Calculated properties

compound & symmetry & case & theory & remark & result \\
\hline
AuLaSi & #186 & V$_{La}$ (q = 0) defect, supercell size: 24 atoms & DFT-LDA & - & average DOS within approximately ±0.4 eV of the Fermi level 0.653 states/eV per atom \\
Zr5Sn4 & P63/mcm & Pb substituting for Sn (8-fold site), 12.5% Pb & DFT (r2SCAN) & - & average DOS within approximately ±0.4 eV of the Fermi level 0.553 states/eV per atom \\
Ta4NiAl & P4/mcc & Ge substituting for Al, 1 in 4 & DFT (r2SCAN) & - & average DOS within approximately ±0.4 eV of the Fermi level 0.666 states/eV per atom \\
Y3Ta6ON11 & Cm & middle pair & DFT-LDA & - & average DOS within approximately ±0.4 eV of the Fermi level 0.203 states/eV per atom \\
Ga$_3$Pt$_4$Y$_2$Si & #21 & - & DFT (PBEsol) & doubtful: it relaxed to a cell whose proportions differ from the given one's by over 8% & average DOS within approximately ±0.4 eV of the Fermi level 0.431 states/eV per atom \\
Zn$_2$Ag$_5$Ca$_2$ & #123 & Au$_{Zn}$ defect, sublattice concentration 1/8 & hybrid DFT (HSE06) & - & average DOS within approximately ±0.4 eV of the Fermi level 0.336 states/eV per atom \\
Nb3SiN & Cmcm & neutral N vacancy, 30-atom cell & r2SCAN+SOC & - & average DOS within approximately ±0.4 eV of the Fermi level 0.441 states/eV per atom \\
Ca4PdAu2Ag & R-3m & neutral Au vacancy, 32-atom cell & DFT (r2SCAN) & - & average DOS within approximately ±0.4 eV of the Fermi level 0.545 states/eV per atom \\
Sn$_6$GeSi$_5$ & #6 & Sb$_{Sn}$ defect (site 3 of 6), sublattice concentration 1/12 & DFT (r2SCAN) & - & average DOS within approximately ±0.4 eV of the Fermi level 0.212 states/eV per atom \\
InHf$_2$ & #11 & - & DFT (r2SCAN) & - & average DOS within approximately ±0.4 eV of the Fermi level 0.696 states/eV per atom; G$_H$ 53.26 GPa; VRH-averaged elastic modulus E 137.6 GPa; Hill-averaged Poisson ratio 0.292; longitudinal acoustic velocity (polycrystalline average) 3.882 km/s; speed of sound (shear waves, polycrystal) 2.105 km/s \\
CoRuVMg & #216 & Ru$_{Mg}$ (q = 0) defect, supercell size: 32 atoms & WC & - & average DOS within approximately ±0.4 eV of the Fermi level 0.691 states/eV per atom; electron spin polarization in an energy window around E$_F$ 10.89 %; M$_{tot}$ per cell 3.688 μB; highest spin moment of any atom 0.747 μB \\
Ti$_5$Si$_2$Bi & #69 & Al$_{Si}$ defect, sublattice concentration 1/8 & DFT (PBEsol) & - & average DOS within approximately ±0.4 eV of the Fermi level 1.052 states/eV per atom \\